Computed values

[HSE06] monoclinic zirconium dioxide, aluminum–scandium defect pair (AlZr–ScZr), charge -1, spin 1/2, about C1 symmetry, nucleus: O with 1 Al at 2.05 Å, 1 Zr at 2.31 Å and 1 Sc at 2.37 Å, with the most spin (remark: this charge is never the stable one): smallest-magnitude principal value of the ¹⁷O hyperfine tensor = 81.5 MHz, oxygen-17 hyperfine interaction tensor eigenvalue with the middle absolute value = 82.4 MHz, ¹⁷O principal hyperfine coupling constant (largest in magnitude) = -310 MHz, core-polarisation term of the isotropic ¹⁷O HFCC = 112 MHz
[HSE06] hexagonal lanthana, hafnium–oxygen defect pair (Hf_La–O_i), charge 0, spin 1/2, about Cs symmetry, nucleus: O with 1 Hf at 2.02 Å, 1 O at 2.13 Å and 2 La at 2.47 Å, part of the defect, 2.13 Å from the atom with the most spin (remark: this charge is never the stable one): smallest-magnitude principal value of the ¹⁷O hyperfine tensor = -3.60 MHz, oxygen-17 hyperfine interaction tensor eigenvalue with the middle absolute value = -4.94 MHz, ¹⁷O principal hyperfine coupling constant (largest in magnitude) = -225 MHz, core-polarisation term of the isotropic ¹⁷O HFCC = 63.3 MHz
[HSE06] rock-salt magnesia, nitrogen–vacancy defect pair (NO–VO), charge +2, spin 1/2, about C2 symmetry, nucleus: O with 6 Mg at 2.09 to 2.12 Å, 3.02 Å from the atom with the most spin, mean of 2 alike: smallest-magnitude principal value of the ¹⁷O hyperfine tensor = -0.32 MHz, oxygen-17 hyperfine interaction tensor eigenvalue with the middle absolute value = -0.33 MHz, ¹⁷O principal hyperfine coupling constant (largest in magnitude) = -10.3 MHz, core-polarisation term of the isotropic ¹⁷O HFCC = 2.53 MHz
[HSE06] sapphire (aluminum oxide), molybdenum at the aluminum position (MoAl), charge +2, spin 1/2, about C1 symmetry, nucleus: O with 3 Al at 1.89 to 2.05 Å and 1 Mo at 1.93 Å, 1.93 Å from the atom with the most spin: smallest-magnitude principal value of the ¹⁷O hyperfine tensor = 7.88 MHz, oxygen-17 hyperfine interaction tensor eigenvalue with the middle absolute value = 9.94 MHz, ¹⁷O principal hyperfine coupling constant (largest in magnitude) = -25.3 MHz, core-polarisation term of the isotropic ¹⁷O HFCC = 7.23 MHz
[HSE06] monoclinic HfO2 [P21/c], Al on Hf's site next to interstitial Li, charge +1, spin 1/2, about C1 symmetry, nucleus: O with 1 Al at 1.90 Å, 1 Li at 2.08 Å and 2 Hf at 2.08 to 2.17 Å, 2.63 Å from the atom with the most spin: smallest-magnitude principal value of the ¹⁷O hyperfine tensor = 0.12 MHz, oxygen-17 hyperfine interaction tensor eigenvalue with the middle absolute value = 0.24 MHz, ¹⁷O principal hyperfine coupling constant (largest in magnitude) = -7.50 MHz, core-polarisation term of the isotropic ¹⁷O HFCC = 1.95 MHz
[HSE06] tetragonal zirconium orthosilicate [#141], nitrogen–nitrogen defect pair (NO–NO), charge +1, spin 1/2, about C1 symmetry, nucleus: O with 1 Si at 1.61 Å and 2 Zr at 2.15 to 2.31 Å, 2.83 Å from the atom with the most spin (remark: a lower, rearranged state exists): smallest-magnitude principal value of the ¹⁷O hyperfine tensor = -0.75 MHz, oxygen-17 hyperfine interaction tensor eigenvalue with the middle absolute value = -0.85 MHz, ¹⁷O principal hyperfine coupling constant (largest in magnitude) = -8.99 MHz, core-polarisation term of the isotropic ¹⁷O HFCC = 2.05 MHz
[HSE06] rutile titania, ruthenium at the titanium position (RuTi), charge +2, spin 1, about C2 symmetry, nucleus: O with 3 Ti at 1.93 to 1.99 Å, 3.98 Å from the atom with the most spin, mean of 2 alike: smallest-magnitude principal value of the ¹⁷O hyperfine tensor = -0.02 MHz, oxygen-17 hyperfine interaction tensor eigenvalue with the middle absolute value = -0.06 MHz, ¹⁷O principal hyperfine coupling constant (largest in magnitude) = -1.68 MHz, core-polarisation term of the isotropic ¹⁷O HFCC = 0.33 MHz
[HSE06] β-gallium(III) oxide, lithium–sulfur defect pair (LiGa–SO), charge +1, spin 1/2, on the Ga site with 4 O at a mean 1.84 Å and the O site with 3 Ga at a mean 1.91 Å, about C1 symmetry, nucleus: O with 1 Li at 1.79 Å and 2 Ga at 1.79 to 1.84 Å, 2.78 Å from the atom with the most spin (remark: this charge is never the stable one): smallest-magnitude principal value of the ¹⁷O hyperfine tensor = -3.24 MHz, oxygen-17 hyperfine interaction tensor eigenvalue with the middle absolute value = -3.44 MHz, ¹⁷O principal hyperfine coupling constant (largest in magnitude) = -19.3 MHz, core-polarisation term of the isotropic ¹⁷O HFCC = 4.23 MHz
[HSE06] tetragonal SrTiO3 [I4/mcm], Al on Ti's site next to a vacancy of O, charge +2, spin 1/2, on the O site with 4 Sr and 2 Ti at a mean 2.49 Å, about C1 symmetry, nucleus: O with 1 Al at 1.85 Å, 1 Ti at 2.28 Å and 4 Sr at 2.70 to 2.93 Å, with the most spin, mean of 2 alike (remark: some of the distortion may be the host's own): smallest-magnitude principal value of the ¹⁷O hyperfine tensor = 24.8 MHz, oxygen-17 hyperfine interaction tensor eigenvalue with the middle absolute value = 26.4 MHz, ¹⁷O principal hyperfine coupling constant (largest in magnitude) = -201 MHz, core-polarisation term of the isotropic ¹⁷O HFCC = 65.2 MHz
[HSE06] ordered Hf0.5Zr0.5O2 [#7], lanthanum–tungsten defect pair (LaZr–WHf), polar orthorhombic phase, Hf and Zr in alternate (001) planes, charge -2, spin 3/2, about C1 symmetry, nucleus: O with 2 Zr at 2.01 to 2.14 Å and 1 W at 2.06 Å, 2.06 Å from the atom with the most spin: smallest-magnitude principal value of the ¹⁷O hyperfine tensor = 0.29 MHz, oxygen-17 hyperfine interaction tensor eigenvalue with the middle absolute value = -4.92 MHz, ¹⁷O principal hyperfine coupling constant (largest in magnitude) = -7.10 MHz, core-polarisation term of the isotropic ¹⁷O HFCC = 1.59 MHz
[HSE06] cubic Y2O3 [Ia-3], Hf on Y's site next to interstitial H, charge +1, spin 1/2, on the Y site with 6 O at a mean 2.28 Å, about C1 symmetry, nucleus: O with 4 Y at 2.24 to 2.33 Å and 1 H at 2.52 Å, 2.52 Å from the atom with the most spin (remark: this charge is never the stable one): smallest-magnitude principal value of the ¹⁷O hyperfine tensor = -4.37 MHz, oxygen-17 hyperfine interaction tensor eigenvalue with the middle absolute value = -4.46 MHz, ¹⁷O principal hyperfine coupling constant (largest in magnitude) = -30.7 MHz, core-polarisation term of the isotropic ¹⁷O HFCC = 7.29 MHz
[HSE06] tetragonal hafnium orthosilicate [#141], vanadium at the hafnium position, charge 0, spin 1/2, about D2d symmetry, nucleus: O with 1 Si at 1.62 Å and 2 Hf at 2.12 to 2.26 Å, 4.04 Å from the atom with the most spin, mean of 8 alike: smallest-magnitude principal value of the ¹⁷O hyperfine tensor = 0.00 MHz, oxygen-17 hyperfine interaction tensor eigenvalue with the middle absolute value = -0.01 MHz, ¹⁷O principal hyperfine coupling constant (largest in magnitude) = -0.71 MHz, core-polarisation term of the isotropic ¹⁷O HFCC = 0.05 MHz